First-principles data

Pb5S2Se3 (R3m) by DFT (LDA) -> formation energy -0.3 eV/atom
SnZrHf2Se8 (P3m1) by HSE06+D3(BJ) -> formation energy -1.3 eV/atom
PdCsBr3 (C2/m) by optB88-vdW -> formation energy -1.2 eV/atom
BiSnAg4 (F-43m) by WC -> formation energy 0.0 eV/atom
InZr4C2Se (P-6m2) by r2SCAN+rVV10 (remark: doubtful: it includes the strain energy of another functional's geometry) -> formation energy -1.2 eV/atom
Ta2AlScO8 (Cmmm) by MS1 -> formation energy -3.1 eV/atom
Ga3BN2P2 (P-4m2) by rSCAN (remark: doubtful: it includes the strain energy of another functional's geometry) -> formation energy -0.4 eV/atom
HgSnSe (Cmme) by SCAN+rVV10 -> formation energy -0.2 eV/atom
Y2NBi (P4/nmm) by r2SCAN+SOC -> formation energy -1.5 eV/atom
YBa2O4 (I4/mmm) by SevenNet-0 (machine-learned potential) -> formation energy -2.7 eV/atom
Zn2Mg2SeTe3 (P-4m2) by DFT-HSE06 -> formation energy -0.9 eV/atom
PdNb (P4/mmm) by DFT-PBEsol -> formation energy -0.3 eV/atom
CdCsAs (P4/nmm) by SevenNet-0 (machine-learned potential) -> formation energy -0.4 eV/atom
In2AlGa2As5 (R3m) by DFT-PBEsol -> formation energy -0.3 eV/atom
AsAt3 (R-3) by DFT (LDA) -> formation energy -0.3 eV/atom
half-Heusler IrTiAs (F-43m) by DFT-r2SCAN -> formation energy -1.0 eV/atom